When TS1 for Ga-O cleavage of GaF2(H2O)-OGa(OH)2(H2O) (Ga2O3 cluster model) by aqueous F⁻ (3 further explicit waters, etchant at 1 mol/L, a path on which the metal first binds the new group; at this point: Ga-F forms) is calculated with ωB97M-V/SMD//B3LYP-D4, the Ga(central)–O(leaving) Wiberg index is 0.49, the q_IAO(central Ga) is 1.43 e, the IAO charge on the leaving O is -0.84 e and the Ga-F WBO (bond being formed) is 0.14.
When the intermediate in the aqueous cleavage of the Ga-O bond of Ga(OH)2(H2O)-OGa(OH)2(H2O) (a cluster model of Ga2O3) by HF with H3O⁺ (3 further explicit waters, etchant at 1 mol/L, its parts already together, a path on which the metal first binds the new group; at this point: with the bond whole and a new group other than water on the metal) is calculated with ωB97M-V/SMD//B3LYP-D4, the Ga(central)–O(leaving) Wiberg index is 0.43, the q_IAO(central Ga) is 1.37 e, the IAO charge on the leaving O is -0.82 e and the WBI(Ga–F, new bond) is 0.53.
We ran ωB97M-V/SMD//B3LYP-D4 on the second transition state in the aqueous cleavage of the Ga-O bond of Ga(OH)F(H2O)-OGa(OH)2(H2O) (a cluster model of Ga2O3) by H2O2 (keeping its O-O bond) (3 further explicit waters, etchant at 1 mol/L, a path on which the metal first binds the new group; at this point: Ga-O breaks) and found that its Ga(central)–O(leaving) Wiberg index is 0.10, its q_IAO(central Ga) is 1.35 e and its IAO charge on the leaving O is -0.85 e.
When the transition state in the aqueous cleavage of the Ga-O bond of GaF2(H2O)-OGa(OH)2(H2O) (a cluster model of Ga2O3) by acid hydrolysis with H3O⁺ (3 further explicit waters, etchant at 1 mol/L, hydrolysis; at this point: Ga-O breaks) is calculated with ωB97M-V/SMD//B3LYP-D4, the Ga(central)–O(leaving) Wiberg index is 0.08, the q_IAO(central Ga) is 1.44 e and the IAO charge on the leaving O is -0.84 e.
We ran ωB97M-V/SMD//B3LYP-D4 on the first transition state in the aqueous cleavage of the Ga-O bond of Ga(OH)2(H2O)-OSn(OH)3 (a cluster model of an oxide of In, Ga, Zn or Sn, such as IGZO or ITO) by H3PO4 (3 further explicit waters, etchant at 1 mol/L, a path on which the metal first binds the new group; at this point: Ga-O forms and H transfer) and found that its Ga(central)–O(leaving) Wiberg index is 0.51, its q_IAO(central Ga) is 1.37 e, its IAO charge on the leaving O is -0.83 e and its Ga-O WBO (bond being formed) is 0.15.
We ran ωB97M-V/SMD//B3LYP-D4 on the intermediate in the aqueous cleavage of the Ga-O bond of Ga(OH)2(H2O)-OGa(OH)2(H2O) (a cluster model of Ga2O3) by Cl⁻ (3 further explicit waters, etchant at 1 mol/L, a path on which the metal first binds the new group; at this point: with the bond whole and a new group other than water on the metal) and found that its Ga(central)–O(leaving) Wiberg index is 0.51, its q_IAO(central Ga) is 1.21 e, its IAO charge on the leaving O is -0.84 e and its WBI(Ga–Cl, new bond) is 0.83.